AgTl2PSe4 [I-4] by r2SCAN+rVV10 => electrons per atom (filled shells, Tl 6s) 1.9, band centre from the valence band top (filled shells, Tl 6s) -4.79 eV, electrons per atom (filled shells, Tl 6p) 1.0, electrons per atom (filled shells, Ag 4d) 9.8, band centre from the valence band top (filled shells, Ag 4d) -3.84 eV, electrons per atom (filled shells, P 3p) 3.0